With PET-OMAD-S (machine-learned potential), we obtain for Ca3Al2Te6 (space group R3, No. 146) (-3% (0001) biaxial strain) a strain energy of 8.957 meV per atom and an average in-plane stress (tensile positive) of -1.445 GPa.
With DFT-PBEsol, we obtain for ZnCdSSe (space group Cm, No. 8) (-1% (001) biaxial strain) (remark: doubtful) a static dielectric constant ε0 of 9.9.